compound & symmetry & method & result \\
\hline
LiNdSe2 & R-3m & LDA+U+SOC & effective mass of electrons 0.43 m₀ \\
IrCo3 & Pm-3m & r2SCAN+SOC & largest atomic spin magnetic moment 2.070 μB; maximum absolute local orbital moment 0.118 μB \\